Simulation summary

| compound | space group | functional | net magnetic moment [μB/atom] |
|---|---|---|---|
| calcium copper oxide (CaCuO₂) | P2₁/m | r2SCAN+U | 0.00 |